DFT results

Formula & Space group & System & Theory & Remark & Electron band mass [mₑ] \\
\hline
Ag3NbSe4 (silver niobium selenide) & No. 215 & - & DFT (PBE) & - & 1.22 \\
InGa5Te6 (indium gallium telluride) & - & two-dimensional crystal & DFT (PBEsol) & - & 0.36 \\
WMo3S8 & Cm & - & rev-vdW-DF2 & doubtful & 0.61 \\
ZrSn3S8 (zirconium tin sulfide) & - & two-dimensional crystal, biaxial strain ε∥ = -1.2% & r2SCAN meta-GGA & - & 0.35 \\